With r2SCAN+rVV10, we obtain for the band of the twist of CH2 bonded to two C (one mode per cell) at the reacting site after the step O-H* + Si(nPr)Cl3 → O-Si(nPr)Cl2* + HCl on SiO2 (amorphous, surface OH: 4.1 nm⁻²) (1.5 nm² cell) (remark: one small patch, and a learned potential made the glass; the product may have lower forms) a share of the assigned vibration in the band of 70 %.